DFT results

| crystal | space group | case | theory | remark | result |
|---|---|---|---|---|---|
| bilayer with PtSe$_2$ below and ZrSSe above, AbC CaB stacking, ZrSSe layered Se-Zr-S from the bottom | - | atomic planes listed from the bottom, A/B/C for anions, layers strained to share one in-plane unit cell | HSE06-D3(BJ) on r²SCAN+rVV10 geometries | not checked against measurements; sensitive to the layer spacing, which this method didn't relax | relative energy with respect to AbC AbC stacking 170.23 meV per unit cell |
| amorphous oxide with a metal composition of In:Ga:Zn = 1:3:2 | - | O atom (bonded to 1 Ga and 2 Zn; 3.59 Å from the defect) at interstitial H (charge -1; as a hydroxyl; nearest metals Zn at 2.3 Å, Zn at 2.4 Å, Ga at 2.6 Å, In at 2.6 Å and In at 3.0 Å) | DFT (r2SCAN) | such values missed their lab check; a learned potential made the glass; metals trap two of the electrons, and in HSE06 such forms are almost never as stable as charge +1 | ¹⁷O quadrupolar coupling constant C_Q 5.26 MHz; EFG asymmetry parameter η 0.46 |
| (Mg, Ge)-codoped w-AlN with Mg on 12.5% and Ge on 12.5% of cation sites | - | fully relaxed, one Al$_{36}$Mg$_6$Ge$_6$N$_{48}$ SQS, lowest unconstrained polarization switching pathway found for 48 f.u. | HSE06 on r²SCAN+rVV10 geometries | not checked against measurements | ΔE$_{sw}$ (switching barrier) 77.5 meV per formula unit |
| Ga-Zn-O in the amorphous phase (Ga:Zn at. ratio 5:1) | - | O atom (neighbours Ga at 1.91 Å (which has 5 O), Ga at 1.92 Å (5 O), Zn at 2.02 Å (5 O); 2.94 Å from the defect) at an O vacancy (charge 0; the missing O was bonded to 2 Ga and 2 Zn; nearest metals Ga at 1.5 Å, Ga at 1.7 Å, Zn at 2.5 Å, Zn at 2.6 Å and Ga at 3.3 Å) | LAK with a full core hole on r²SCAN geometries | such values missed their lab check; a learned potential made the glass | change in oxygen K-edge X-ray absorption onset energy from that of the same atom without the defect -0.54 eV; O K-edge absorption centroid shift relative to the same atom without the defect 0.11 eV |
| amorphous SiO_x (x = 1.5) in a supercell of composition Si$_{44}$O$_{66}$ | - | one N2 molecule, deepest energy well in a single cell, centered 3.02 Å from the closest atom of the undisturbed matrix, with a closest contact of 2.94 Å between N and O | r²SCAN on r²SCAN+rVV10 geometries | not checked against measurements; the glass is a bond-switching model | gas insertion energy E$_{ins}$ (w.r.t. the free gas, negative for binding) -0.01 eV |
| tantalum nitride Ta$_5$N$_6$ | #193 | substitutional hafnium impurity at the tantalum site, lowest-energy inequivalent site | optB86b-vdW on r²SCAN geometries | not checked against measurements | defect formation energy of dissolved Hf, chemical potentials fixed by bulk Hf and bulk Ta -1.78 eV |
| ordered Mg$_{0.75}$Cd$_{0.25}$Te | #215 | substitutional boron impurity at the magnesium site, chemically ordered alloy | DD-RSH-CAM | - | shortest B–Te bond length, q = -1 2.39 angstrom; displacement of B from the lattice site in charge state -1 1.64 angstrom |
| second transition state in the aqueous cleavage of the Ge-O bond of Ge(OH)3-OSiH3 (a cluster model of SiGe's oxide) by H3PO4 | - | 4 further explicit waters, etchant at 1 mol/L, associative path; at this point: H transfer | ωB97M-V/SMD//B3LYP-D4 | - | WBI of the Ge–O bond to the leaving group 0.39; IAO atomic charge at the Ge centre 1.75 e; IAO atomic charge on the departing O atom -0.88 e |